DFT results

compound, case, functional, remark, result
NH2NH* → NH2* + NH* on Rh(100), -, RPBE//rev-vdW-DF2, -, activation barrier from the adsorbed reactant 0.51 eV
the reaction CH3CO* → CH3* + CO* on Ir(100), -, optB88-vdW//rev-vdW-DF2, the same calculation in rev-vdW-DF2 missed its lab check, activation barrier from the adsorbed reactant 1.32 eV
the reaction Mo(CH2CHCH2)4* → Mo(CH2CHCH2)3(CH2CHCH)* + H* on Mo(110) precovered with 11.4 H per nm², 1.75 nm² cell, RPBE//rev-vdW-DF2, "the reactant is unbound in this method, so this means little", activation barrier from the adsorbed reactant 0.38 eV
reaction Ru(C6H6)(tmm)* → Ru(tmm)* + C6H6* on Ru(0001) precovered with 7.5 CO per nm², "1.59 nm² cell, tmm: trimethylenemethane", r2SCAN+rVV10//rev-vdW-DF2, the same calculation in rev-vdW-DF2 missed its lab check on clean surfaces' barriers; DFT didn't follow the whole path, activation barrier from the adsorbed reactant 1.08 eV
reaction AlH3(N(CH3)3)* → AlH3* + N(CH3)3* on Al-terminated RuAl(100) precovered with 1.9 chd per nm², "1.61 nm² cell, chd: 1,3-cyclohexadiene", RPBE//rev-vdW-DF2, "only an estimate, as no saddle converged", activation barrier from the adsorbed reactant 0.45 eV; energy of the transition state relative to the gas-phase reactant -0.71 eV